Calculated properties

## quartz (silica) (No. 154), nearest-neighbor C_{Si}–O_{i} pair, charge 0, C1 symmetry, local vibrational mode: the highest of 5, in a phonon gap
PBEsol at r2SCAN's lattice results
remark: its lab check passed, but had no case like this
harmonic frequency: 1020 cm-1

## monoclinic hafnium oxide, nearest-neighbor In_{Hf}–N_{O} pair, charge +4, at a 3-fold site of O, C1 symmetry, local vibrational mode: the 2nd highest of 3, mainly a stretch of O-N
PBEsol at r2SCAN's lattice results
remark: its lab check passed, but had no case like this; the structure may be metastable in r2SCAN
harmonic frequency: 1156 cm-1

## clean Si(001)-2×1, band of the rock of SiH3 bonded to C (the higher in wavenumber of 2 such; 2 modes per cell) at the reacting site after the step SiH4(g) → SiH3* + H* (at the two atoms of one dimer (bare Si and bare C)), 2.4 nm² cell
r2SCAN+rVV10 results
remark: the structure has an imaginary mode, so may not be a minimum; the product may have lower forms
intensity-weighted harmonic frequency ΣI_iω_i/ΣI_i: 703 cm-1
harmonic freq. (deuterated, H → D): 622 cm-1

## α-Al2O3(0001) (hydroxylated, bridging OH: 15.3 nm⁻²), band of the O-H stretch of hydrogen-bonded OH bonded to two Al (the highest in wavenumber of 4 such; one mode per cell) at the reacting site before the step O-H* + O-MoF5* → (O)2MoF4* + HF (earlier: MoF6 binds at O-H and loses F as HF), cell area 1.4 nm²
r2SCAN+rVV10 results
remark: such values missed their lab check in r2SCAN+rVV10
harmonic vibrational frequency: 3826 cm-1
harmonic freq. (deuterated, H → D): 2787 cm-1

## otherwise H-terminated Ge(110), band of the antisymmetric Ge-H stretch of GeH3 bonded to Ge (2 modes per cell) at the reacting site before the step GeH3* → GeH* + H2(g) (at two bonded surface atoms (Ge-GeH3 and Ge-H)), cell area 1.4 nm²
rev-vdW-DF2 results
intensity-weighted harmonic frequency ΣI_iω_i/ΣI_i: 2072 cm-1

## 4H-SiC(0001) with each surface Si atom singly terminated by hydrogen, band of the bend of SiH bonded to three C (24 modes per cell), cell area 1.0 nm²
PBEsol results
intensity-weighted harmonic frequency ΣI_iω_i/ΣI_i: 724 cm-1